Computed values

Q: What does HSE06+D3 give for triclinic C₄H₈N₂O₂Te (P-1, no. 2)?
A: The theoretical band gap is 2.95 eV.

Q: What does LDA+SOC give for trigonal SnLi₂Br₆ (P-31m, no. 162)?
A: The theoretical band gap is 1.34 eV.

Q: What does hybrid DFT (HSE06) give for monoclinic CdAuKS₂ (P2/c, no. 13) (+1% uniaxial strain along [100], other dimensions held)?
A: The theoretical band gap is 2.99 eV.

Q: What does DFT (r2SCAN) give for FeNi2Au (R-3m) (+1.5% biaxial strain in the (0001) plane, other dimensions held)?
A: The theoretical band gap is 0.00 eV.